Computed values

AsCaFMgO4 in C2/c, monoclinic, at 4 GPa / r²SCAN+D3(BJ)-ATM / calculated bandgap 5.35 eV